DFT results

## free-standing (101) slab of tetragonal (P42/nmc) HfO₂ with 6 cation layers, indexed on a 3.6 × 3.6 × 5.2 Å cell, bare, doped with 1 N for O and 1 F for O per 45 Å² cell, dopants in the second cation layer
r²SCAN+rVV10 results
remark: this method missed its lab check; includes the doped film's leaving its phase; the doped film is only metastable with the dopants in the middle
segregation energy from the film's middle (negative if favorable): -1.095 eV per N

## gaseous Ti(OH), name: hydroxotitanium
ωB97X-D3(BJ) results
remark: a ground state's spin is unsure
zero-point energy: 0.310 eV

## planar-constrained hexagonal h-Al₀.₈₃Sc₀.₁₇N with 8.33% of the cations replaced by Lu, 0 GPa, Al₃₆Sc₈Lu₄N₄₈ quasirandom supercell, single configuration
HSE06 on r²SCAN+rVV10 geometries results
remark: not checked against measurements
energy relative to the wurtzite phase: 137.4 meV per formula unit

## Si(110) surface with each topmost Si atom bonded to one H atom, etch step (*Si)(*SiH)2SiH + H2O(g) → (*SiH)2SiH(OH) + *SiH (H2O breaking the Si-Si back bond), 1.25 nm² supercell
HSE06-D3(BJ)//r²SCAN+rVV10 with a CCSD(T) cluster correction results
remark: r2SCAN+rVV10 missed its lab check on barriers
activation barrier (from the adsorbed state): 1.64 eV
transition-state energy (relative to the separated reactants): 1.53 eV
reverse barrier: 1.66 eV
overall barrier (largest rise from any state to a later one): 1.64 eV

## HfCl4 adsorbed on hydroxylated MgO(111), with 13.1 bridging OH per nm², undissociated, 1.09 molecules/nm²
HSE06-D3//r²SCAN+rVV10 results
remark: not checked against measurements
adsorption energy (negative if bound): -2.97 eV

## β-phase Ga₂O₃ (C2/m) doped on Ga sites to Sb/(Sb + Ga) = 2.5 at.% (9.5×10²⁰ Sb atoms/cm³), periodically repeated neutral dopants, site with 6 O neighbors and point symmetry m, r2SCAN lattice constants of the pristine host, no SOC
r²SCAN results
remark: not checked against measurements
calculated mean energy of the Sb s level in the gap (above the valence band edge): 2.27 eV
calculated bottom of the Sb s level in the gap (above the valence band edge): 2.06 eV
calculated top of the Sb s level in the gap (above the valence band edge): 2.31 eV
filling of the Sb s level in the gap: 100 %
share on Sb of the Sb s level in the gap: 34 %

## the reaction CH3OH* → CH3* + OH* on Ir(111) precovered with 13.6 F per nm², 1.03 nm² cell
harmonic transition-state theory on RPBE//rev-vdW-DF2 results
remark: only an estimate, as no saddle converged
log10 of the forward rate constant in s⁻¹ (200 °C): -3.6
log10 of the forward rate constant in s⁻¹ (300 °C): -0.8
log10 of the forward rate constant in s⁻¹ (400 °C): 1.2
log10 of the backward rate constant in s⁻¹ (300 °C, per site at unit coverages): 6.9

## ALD surface step Si₃H₈* + Cl* → SiH₃SiH₂SiH₂* + HCl* on the Ni-terminated δ-Ni₂Si(100) slab (b < a < c convention)
optB88-vdW//rev-vdW-DF2 results
remark: the same calculation in rev-vdW-DF2 missed its lab check; an adsorbate has partly split; only an estimate, as no saddle converged
activation barrier from the separately adsorbed reactants: 1.29 eV

## Au(111) with 3.4 Br/nm² on the terrace, etch step *AuBr + *Br → AuBr2(g) (the Au is an adatom, and takes Br from the terrace), surface unit cell of 1.16 nm²
RPBE//r²SCAN+rVV10 results
remark: not checked against measurements
activation barrier: 0.02 eV
reverse barrier (from the adsorbed products): 0.66 eV

## amorphous indium zinc oxide with an atomic In:Zn ratio of 2:1, In atom (with a share of the trapped electrons; neighbours O at 2.19, 2.20, 2.30, 2.32 and 2.32 Å; nearest metal In at 3.04 Å; 2.42 Å from the defect) at interstitial H (charge -1; as a hydroxyl; nearest metals In at 2.3 Å, Zn at 2.3 Å, In at 2.4 Å, In at 2.5 Å and In at 2.9 Å)
HSE06 on r²SCAN geometries results
remark: such values missed their lab check, which had only other elements; a learned potential made the glass; it may ionize in a larger cell; metals trap two of the electrons, and in HSE06 such forms are almost never as stable as charge +1; includes a lasting rearrangement of the glass; the sign means little, as η is near 1
quadrupole coupling C_Q of ¹¹⁵In: 164 MHz
field-gradient asymmetry η: 0.89

## reaction Ru(EtCp)(dmpd)* + O* → Ru(dmpd)* + cyclo[C(CH2CH3)(O)CHCHCHCH]* on Ru(0001), dmpd: 2,4-dimethylpentadienyl
RPBE//rev-vdW-DF2 results
remark: an adsorbed state has a lower form, perhaps behind a barrier; a lower path, on which other bonds change too, may exist; a lower minimum lies just before the saddle; only an estimate, as no saddle converged
activation barrier from the separately adsorbed reactants: 2.87 eV

## hydroxylated m-ZrO₂(-111) slab carrying 4.5 bridging OH per nm², tetrakis(dimethylamido)hafnium adsorbed on a full inhibitor layer of acetylacetone (enol) (bound by Hacac + OH* → C5H7O2* + H2O; 3.0 per nm²), 1.33 nm² surface unit cell
transition-state theory on optB88-vdW//r²SCAN+rVV10 results
remark: not checked against measurements; with estimated vibrations
log10 of the rate constant of molecular desorption in s⁻¹ (150 °C): 11.0
log10 of the rate constant of molecular desorption in s⁻¹ (250 °C): 12.6

## amorphous WO3 with 4.1 OH per nm² (a model of tungsten's native oxide), reaction Ru(PhEt)(Et-chd) → C16H21Ru* + H* (by C-H scission; Ru(PhEt)(Et-chd) = (1-ethyl-1,4-cyclohexadiene)(ethylbenzene)ruthenium), 1.46 nm² cell
rev-vdW-DF2//r²SCAN+rVV10 results
remark: not checked against measurements; one patch of a glass that a learned potential made; the path runs on past a lower product
reaction energy (from the separated reactants to the adsorbed products): 0.21 eV

## a-SiO₂ with a surface OH coverage of 4.1 per nm², reaction [C2H3O2]* + HfCp(NMe2)3 → NMe2* + [C2H3O2]Hf(C5H5)(NMe2)2 (HfCp(NMe2)3 = (cyclopentadienyl)tris(dimethylamido)hafnium) at a full inhibitor layer of acetic acid (bound by AcOH + OH* → C2H3O2* + H2O; 3.4 per nm²), less one molecule per cell,, 1.45 nm² supercell, gas pressure 10 Pa
transition-state theory on r²SCAN+rVV10 results
remark: not checked against measurements; an unconfirmed saddle; one patch of a glass that a learned potential made; the separated products may be too high; the slab has a lower form; with estimated vibrations
log10 of the net rate per site in s⁻¹, ignoring competing reactions (150 °C): -9.3
log10 of the net rate per site in s⁻¹, ignoring competing reactions (250 °C): -8.5
log10 of the net rate per site in s⁻¹, ignoring competing reactions (350 °C): -8.0

## an isolated pair of neutral F and La atoms, lowest electronic state found
scalar-relativistic r²SCAN results
energy of the next electron configuration found above the lowest (0.9 Å apart): 0.05 eV
energy of the next electron configuration found above the lowest (1.1 Å apart): 0.01 eV
energy of the next electron configuration found above the lowest (1.2 Å apart): 0.01 eV
energy of the next electron configuration found above the lowest (1.3 Å apart): 0.04 eV
energy of the next electron configuration found above the lowest (1.4 Å apart): 0.08 eV
energy of the next electron configuration found above the lowest (1.5 Å apart): 0.10 eV

## an isolated pair of neutral Ca and Co atoms, lowest electronic state found, relative to the separate atoms
scalar-relativistic LDA results
remark: not checked against measurements
interaction energy (0.5 Å apart): 1011.6 eV
interaction energy (0.6 Å apart): 528.9 eV
interaction energy (0.7 Å apart): 282.8 eV
interaction energy (0.8 Å apart): 158.6 eV
interaction energy (0.9 Å apart): 92.39 eV
interaction energy (1 Å apart): 54.48 eV